First-principles data

PBE gives Ta3NbGe4 in Pmmm a density ρ of 10.57 g/cc, an average nearest-neighbor distance ⟨dNN⟩ of 2.622 angstrom, a unit-cell edge length a of 3.719 angstrom, a b of 5.265 angstrom, a c-axis length of 7.429 angstrom and a ⟨dNN⟩ (Ge site, 6-fold coordination) of 2.630 angstrom.
PBE gives trigonal ordered Ge0.2Si0.8C in P3m1 a density ρ of 3.757 g/cc, an average nearest-neighbor distance ⟨dNN⟩ of 1.904 angstrom, a unit-cell edge length a of 3.126 angstrom, a c-axis length of 12.80 angstrom and a ⟨dNN⟩ (Ge site, 4-fold coordination) of 1.955 angstrom.
PBE predicts that monoclinic ordered In0.5Ga0.25Al0.25P0.5As0.5 in Cm has a density ρ of 4.475 g/cc, an average nearest-neighbor distance ⟨dNN⟩ of 2.461 angstrom, a unit-cell edge length a of 13.57 angstrom, a b of 8.258 angstrom, a c-axis length of 9.837 angstrom and a β (conventional cell) of 133.6 degrees.
PBE gives tetragonal ordered Hf0.5Zr0.5O2 in P-4m2 a density ρ of 8.071 g/cc, an average nearest-neighbor distance ⟨dNN⟩ of 2.076 angstrom, a unit-cell edge length a of 3.612 angstrom, a c-axis length of 5.263 angstrom and a ⟨dNN⟩ (Zr site, 4-fold coordination) of 2.079 angstrom.